Computed values

With GFN1-xTB (tight binding), we obtain for WMoS₂Se₂ (space group P6̄m2) (+1% uniaxial strain parallel to [11̄00]) (remark: doubtful: it relaxed to a cell whose proportions differ from the given one's by over 8%) a V/N of 18.3 A^3/atom.